Bi(0001) bonded to orthorhombic perovskite-type CaZrO₃(001) / r²SCAN+rVV10 / interlayer distance at the interface: 2.64 Å
Be(0001) bonded to fluorite-type CaF₂(110) / r²SCAN+rVV10 / interlayer distance at the interface: 2.25 Å
Rh(111) bonded to FeB-type TiSi(210) / r²SCAN+rVV10 / interlayer distance at the interface: 1.69 Å
Sb(0001) on C(0001) (graphite structure) / r²SCAN+rVV10 / interlayer distance at the interface: 3.68 Å
Sn(100) on LaGaO3(100) (orthorhombic perovskite structure) / r²SCAN+rVV10 / interlayer distance at the interface: 2.07 Å
Pt(001) bonded to β-YF3-type YF₃(111) / r²SCAN+rVV10 / interlayer distance at the interface: 1.89 Å
Fe(110) on TiO2(110) (rutile structure) / r²SCAN+rVV10 / interlayer distance at the interface: 1.37 Å
Ni(001) bonded to GeO₂(110) (rutile type) / r²SCAN+rVV10 / interlayer distance at the interface: 1.66 Å
Cu(111) bonded to Si₃N₄(0001) (β-silicon nitride type) / r²SCAN+rVV10 / interlayer distance at the interface: 1.57 Å
Cr(110) bonded to paratellurite-type TeO₂(101) / r²SCAN+rVV10 (remark: the interface didn't stay intact) / interlayer distance at the interface: 0.07 Å
Pt₃Sn(111) bonded to ZrO₂(210) (polar orthorhombic hafnia type) / r²SCAN+rVV10 / interlayer distance at the interface: 2.07 Å
Pb(001) bonded to Ca-terminated orthorhombic perovskite-type CaZrO₃(010) / r²SCAN+rVV10 / interlayer distance at the interface: 2.70 Å